Simulation summary

compound, case, method, remark, result
reaction cyclo[CH2CH2CH2CHCH]* → cyclo[CH2CH2CHCHCH]* + H* on Al-terminated NiAl(100), -, rev-vdW-DF2, this method missed its lab check, "E_TS − E_IS, with the adsorbed reactant as initial state 0.87 eV; E_TS − E(gas-phase reactant) -0.94 eV"
"the aqueous conversion of [Zr(C5H8NO2)(OH)3(H2O)] (distorted octahedral, singlet, ligand bound by 1 amine N and 1 carboxyl O) to [Zr(C5H8NO2)(OH)3(H2O)2] (pentagonal bipyramidal, singlet, ligand bound by 1 amine N and 1 carboxyl O)", "balanced by liquid water; ligand, in any protonation state: L-prolinate", LC-ωPBE-D3(BJ)/SMD//B3LYP-D4 with no outer waters, not checked against measurements, ΔG⦵ at 25 °C 35.8 kJ/mol
"step NH3* + O* → NH2* + OH* on ZrSi2(021) in the setting with c < a < b, Si-terminated", -, harmonic transition-state theory on RPBE//rev-vdW-DF2, -, "log10 of the forward rate constant in s⁻¹ at 200 °C, per site at unit coverages 7.7; log10 of the forward rate constant in s⁻¹ at 300 °C, per site at unit coverages 8.5; log10 of the forward rate constant in s⁻¹ at 400 °C, per site at unit coverages 9.0; log10 of the site-normalized backward rate constant in s⁻¹ at unit coverages, 300 °C 4.7"
Si–Ge bond-breaking reaction of the SiGe model cluster Si(GeH3)(OH)2-GeH3 with HF and HCl in water, "3 further explicit waters, etchant at 1 mol/L, its parts already together, associative path", r2SCAN-D4/SMD//B3LYP-D4, this method missed its lab check, "G(TS1) − G(separated reactants) for Si–F bond formation with H transfer at 25 °C 54.5 kJ/mol; relative free energy ΔG of the adduct IM1 at 25 °C (separated reactants taken as zero) 23.1 kJ/mol; Gibbs free energy change from the separated reactants to the second intermediate, an adduct, at 25 °C 50.6 kJ/mol; Gibbs free energy change from the isolated reactants to transition state 3 (silicon–germanium bond scission) at 25 °C 72.0 kJ/mol; free energy of the third intermediate, with the bond cleaved and a new group attached to the centre, with respect to the isolated reactants at 25 °C 52.0 kJ/mol"